## Al(OiPr)3 adsorbed on bare Cu(111), adsorbed as the whole molecule, 0.67 per square nanometre
rev-vdW-DF2 results
shortest Al(adsorbate)-Cu(surface) bond length: 2.42 Å